Computed values

With transition-state theory on r2SCAN+rVV10, we obtain for the reaction Si-H + H2 → Si-H + H2 of one molecule with one Si-H bond in non-crystalline SiCN hydrogenated to 39 at.% H (cell formula Si36N22C28H54) (local environment of one 1.48 Å bond selected for an energetically low transition state: target Si linked to 1 H and 3 C, outgoing H to 1 Si) (remark: not checked against measurements; the glass is a bond-switching model; other bonds change too; the highest of 2 saddles; rough, as the saddle's unstable mode wasn't resolved; no tunnelling or back reaction) a common logarithm of the preexponential factor A in s⁻¹ (T = 900 °C, zero-point contribution included) of 11.0.